Cu2F3KS2Si (space group P-4, tetragonal) by HSE06 hybrid DFT → computed band gap 2.08 eV
CaO4SiTl2 (space group C2221, orthorhombic) by r2SCAN+rVV10 → computed band gap 2.94 eV
As2Cu3LaMo6S6 (space group R-3, rhombohedral) by HSE06 hybrid DFT → computed band gap 0.53 eV
Bi2InTe4 (space group R-3m, rhombohedral) by optB86b-vdW → computed band gap 0.00 eV